Simulation summary

- monoclinic InGaAlSb$_{3}$ (Cc, #9): PET-MAD-S 1.6 (machine-learned potential) lowest zone-centre optic mode frequency (negative when imaginary) 39.42 cm-1
- rhombohedral TlHF$_{2}$ (R-3m, #166): PET-MAD-S 1.6 (machine-learned potential) lowest zone-centre optic mode frequency (negative when imaginary) 65.79 cm-1
- rhombohedral Ta$_{4}$Cr (R-3m, #166): HSE03 lowest zone-centre optic mode frequency (negative when imaginary) 124.2 cm-1
- tetragonal TiPt$_{6}$Pd (P4/mmm, #123), under an applied pressure of 5 GPa: PET-OMAD-S (machine-learned potential) lowest zone-centre optic mode frequency (negative when imaginary) 91.24 cm-1
- IrSnTe (P21/c): SevenNet-0+D3(BJ) (machine-learned potential) lowest zone-centre optic mode frequency (negative when imaginary) 44.09 cm-1
- hexagonal dicobalt silicide (P-62m, #189), cell parameters taken from Pd$_{2}$Si: DFT (r2SCAN) lowest zone-centre optic mode frequency (negative when imaginary) 103.8 cm-1
- hexagonal BiHBr$_{2}$ (P6$_{3}$/mmc, #194), cell parameters taken from YHBr$_{2}$: HSE06+D3 lowest zone-centre optic mode frequency (negative when imaginary) -66.88 cm-1
- rhombohedral RbScIn$_{2}$I$_{6}$ (R3, #146), cell parameters taken from RbYIn$_{2}$I$_{6}$: DFT (PBEsol) lowest zone-centre optic mode frequency (negative when imaginary) 25.25 cm-1, average ε$_{∞}$ 4.972, static refractive index n(0) averaged over directions 2.230
- CsZnScF6 (P312): DFT (PBEsol) lowest zone-centre optic mode frequency (negative when imaginary) 57.12 cm-1, average ε$_{∞}$ 2.157, static refractive index n(0) averaged over directions 1.469, linear birefringence (e-ray index minus o-ray index) -0.041
- rhombohedral BeCd$_{2}$ZnTe$_{4}$ (R3m, #160), +3% biaxial strain parallel to (0001), zero out-of-plane strain: PET-OMAD-S (machine-learned potential) lowest zone-centre optic mode frequency (negative when imaginary) 29.55 cm-1
- tetragonal Zr$_{2}$Ti$_{2}$SnSb (I4mm, #107): PET-OMAD-S (machine-learned potential) lowest zone-centre optic mode frequency (negative when imaginary) 83.87 cm-1
- rhombohedral Cs$_{3}$AuC$_{4}$N$_{4}$ (R3c, #161): DFT (PBEsol) lowest zone-centre optic mode frequency (negative when imaginary) 15.66 cm-1, average ε$_{∞}$ 2.738, static refractive index n(0) averaged over directions 1.655, linear birefringence (e-ray index minus o-ray index) 0.004
- orthorhombic Ca$_{2}$Zn$_{2}$AsS$_{2}$Cl (Imm2, #44): DFT (PBEsol) lowest zone-centre optic mode frequency (negative when imaginary) -136.1 cm-1
- tetragonal ZrPt$_{8}$ (I4/mmm, #139), cell parameters taken from WPt$_{8}$: PET-OMat-S (machine-learned potential) lowest zone-centre optic mode frequency (negative when imaginary) 98.42 cm-1
- orthorhombic LaMoN$_{3}$ (Ama2, #40): hybrid DFT (HSE06) lowest zone-centre optic mode frequency (negative when imaginary) 47.22 cm-1
- rhombohedral barium zincate (R-3m, #166), under an applied pressure of 1 GPa: DFT (PBEsol) lowest zone-centre optic mode frequency (negative when imaginary) 104.2 cm-1, κ$_{l}$,avg (300 K) 8.085 W/(m K), κ$_{L}$ perpendicular to c at 300 K 7.010 W/(m K), c-axis lattice thermal conductivity at 300 K 10.23 W/(m K), lattice thermal conductivity (κ$_{xx}$ + κ$_{yy}$ + κ$_{zz}$)/3 at 300 K with one isotope per element 8.150 W/(m K)
- tetragonal ordered Si$_{0.1}$Ge$_{0.9}$ (I-4m2, #119): DFT (r2SCAN) lowest zone-centre optic mode frequency (negative when imaginary) 66.59 cm-1
- orthorhombic VNO$_{2}$F$_{6}$ (Cmmm, #65), under an applied pressure of 1 GPa: rVV10 lowest zone-centre optic mode frequency (negative when imaginary) 16.47 cm-1
- orthorhombic BaIrRh (Imma, #74): hybrid DFT (HSE06) lowest zone-centre optic mode frequency (negative when imaginary) 23.19 cm-1
- tetragonal Ti$_{2}$Nb$_{2}$Ru (I4/mmm, #139): DFT (PBEsol) lowest zone-centre optic mode frequency (negative when imaginary) 102.8 cm-1
- orthorhombic Ga$_{4}$AlP$_{4}$As (Imm2, #44), under biaxial strain of +1.6% in the (010) plane: DFT (r2SCAN) lowest zone-centre optic mode frequency (negative when imaginary) 72.43 cm-1, average ε$_{∞}$ 9.424, static refractive index n(0) averaged over directions 3.070
- monoclinic MgCdHg$_{2}$Te$_{4}$ (Pm, #6): DFT (PBEsol) lowest zone-centre optic mode frequency (negative when imaginary) 18.51 cm-1
- rhombohedral CaPd$_{2}$Sn (R-3m, #166), +3% [1-100] uniaxial strain: DFT (PBEsol) lowest zone-centre optic mode frequency (negative when imaginary) 72.50 cm-1
- Cu3Au-type TiPt$_{3}$, +1% [111] uniaxial strain: EAM (force field) lowest zone-centre optic mode frequency (negative when imaginary) 89.50 cm-1
- InAl4Sb5 (I-4): DFT (PBEsol) lowest zone-centre optic mode frequency (negative when imaginary) 62.87 cm-1
- rhombohedral CaIn$_{2}$SnO$_{6}$ (R3, #146), under an applied pressure of 9 GPa: DFT (r2SCAN) lowest zone-centre optic mode frequency (negative when imaginary) 142.1 cm-1
- triclinic Cu$_{2}$InGaSe$_{3}$S (P1, #1): HISS lowest zone-centre optic mode frequency (negative when imaginary) 66.10 cm-1
- tetragonal ZnSnBi$_{2}$ (I-42d, #122): DFT (PBEsol) (remark: metallic, and in good metals electrons carry most of the heat; the lattice part leaves out scattering by electrons, so may be too high) lowest zone-centre optic mode frequency (negative when imaginary) 24.92 cm-1, κ$_{l}$,avg (300 K) 3.697 W/(m K), κ$_{L}$ perpendicular to c at 300 K 3.723 W/(m K), c-axis lattice thermal conductivity at 300 K 3.644 W/(m K), lattice thermal conductivity (κ$_{xx}$ + κ$_{yy}$ + κ$_{zz}$)/3 at 300 K with one isotope per element 3.713 W/(m K)
- trigonal CdMg$_{5}$S$_{5}$Se (P3m1, #156): DFT (r2SCAN) lowest zone-centre optic mode frequency (negative when imaginary) 35.23 cm-1, average ε$_{∞}$ 4.090, static refractive index n(0) averaged over directions 2.022, linear birefringence (e-ray index minus o-ray index) -0.003
- orthorhombic gold difluoride (Cmce, #64): r2SCAN+D3(BJ) (remark: doubtful) lowest zone-centre optic mode frequency (negative when imaginary) -120.0 cm-1
- orthorhombic HgZn$_{3}$SeTe$_{3}$ (Amm2, #38): PET-MAD-S 1.6 (machine-learned potential) lowest zone-centre optic mode frequency (negative when imaginary) 21.59 cm-1, κ$_{l}$,avg (300 K) 1.849 W/(m K), lattice thermal conductivity (κ$_{xx}$ + κ$_{yy}$ + κ$_{zz}$)/3 at 300 K with one isotope per element 1.880 W/(m K)
- Hf2WCu (P4/mmm): PET-OMAD-S (machine-learned potential) lowest zone-centre optic mode frequency (negative when imaginary) 84.38 cm-1